First-principles data

crystal  symmetry  system  functional  remark  result
MoC  P63/mmc  at 10 GPa  PET-MAD-S 1.6 (machine-learned potential)  -  V/N 10.1 A^3/atom
LiNi3AlO5  No. 12  -  PBE+U  -  maximum local spin moment 1.770 μB
ZrWN2  No. 187  -  PBE  doubtful: it includes the strain energy of another functional's geometry  heat of formation -0.94 eV/atom
RuO2  P42/mnm  +2% biaxial strain in the (001) plane  GFN1-xTB (tight binding)  -  E_strained − E_unstrained 7.880 meV atom⁻¹; mean biaxial stress (tension positive) 5.373 GPa